Crystal & Space group & Method & Colour CIELAB (L*) & Colour CIELAB (a*) & Colour CIELAB (b*) & Colour CIELAB (C*) \\
\hline
In$_5$PtCa$_3$ & #189 & DFT-r2SCAN & 86 & -4 & 7 & 8 \\